{"formula": "C12H18Co3N4O18", "sg": "P-1", "xc": "r2SCAN+U+rVV10", "avg. Bader charge (N) [e]": -1.31, "avg. Bader charge (H) [e]": 0.59, "avg. Bader charge (Co) [e]": 1.46, "avg. Bader charge (C) [e]": 1.09, "avg. Bader charge (O) [e]": -1.26}
{"formula": "Mn2SnF6", "sg": "C2/m", "xc": "r2SCAN+U", "magnetic ordering temperature in the mean-field approximation [K]": 33, "Weiss constant θ [K]": -19}
{"formula": "Cu3BSe4", "sg": "I-42m", "xc": "DFT-r2SCAN", "spectral position of the reflectivity minimum [nm]": 540, "reflectivity at the dip wavelength [%]": 4}
{"formula": "ScCuCe2S5", "sg": "Cmc21", "xc": "DFT-r2SCAN", "hole eff. mass (a direction) [m_e]": 5.7, "b-axis hole mass m_h,b [m_e]": 30, "m_h* (∥ c) [m_e]": 41}
{"formula": "ScFeF6", "sg": "R-3", "xc": "r2SCAN+U", "total magnetic moment per atom [μB/atom]": 0.00}
{"formula": "MoSr3NaO6", "sg": "C2/c", "xc": "r2SCAN+U", "total magnetic moment per atom [μB/atom]": 0.09}
{"formula": "C21H14N2OS", "sg": "P-1", "xc": "r2SCAN+rVV10 shifted to the HSE06 gap", "n(0)": 1.87, "electronic dielectric constant": 3.50, "n(589 nm)": 1.94, "birefringence Δn at long wavelengths": 0.216, "birefringence (λ = 589 nm)": 0.250, "Abbe coefficient": 16}
{"formula": "KNF5", "sg": "C2/m", "xc": "r2SCAN+rVV10", "calculated E_g [eV]": 2.53}